Formula; Space group; Case; Functional; Remark; Computed smallest direct gap [eV]
PbSnTe2; P4/mmm, no. 123; (001) plane strained biaxially by -0.75%; N12-SX; -; 0.340
Cd2SSe; R-3m; +4.5% shear strain between [1-100] and [11-20]; DFT-r2SCAN; doubtful: the gap is so narrow that the bands may be crossed or inverted; 0.261